Task: estimate the GGA-PBEsol result for monoclinic Fr2NbSeI3Cl2 (space group Cm).
Answer: maximum phonon frequency at Γ (simulation cell) 335.3 cm^-1, mixing energy relative to Fr2NbSeCl5 and Fr2NbSeI5 in the I4mm structure 15.34 meV atom⁻¹ and hole effective mass m_h* harmonically averaged over directions 0.639 m_e

Task: estimate the EAM (force field) result for orthorhombic TaWPd6 (space group Cmmm).
Answer: maximum phonon frequency at Γ (simulation cell) 199.3 cm^-1 and mixing energy relative to TaPd3 and WPd3 in the I4/mmm structure -0.411 meV atom⁻¹